compound & space group & functional & incompressibility [GPa] \\
\hline
Al$_{2}$AsInP$_{2}$ & I$\bar{4}$m2, No. 119 & PBEsol & 75 \\
Bi$_{3}$InSe$_{3}$Te$_{3}$ & R3m, No. 160 & GFN1-xTB (tight binding) & 38 \\
AuNPdSr$_{2}$ & P4/mmm, No. 123 & HSE06 & 63 \\
Ni2AuSn & Fm-3m & PET-OMAD-S (machine-learned potential) & 163 \\
Pt3Li2 & P-3m1 & PET-MAD-S 1.6 (machine-learned potential) & 127 \\
Cl$_{4}$PbSr & P4/mmm, No. 123 & optB88-vdW & 38 \\
AuCaPbZn$_{2}$ & I4mm, No. 107 & MACE-MPA-0 (machine-learned potential) & 39 \\
Cd4Se3O & Cm & PBEsol & 47 \\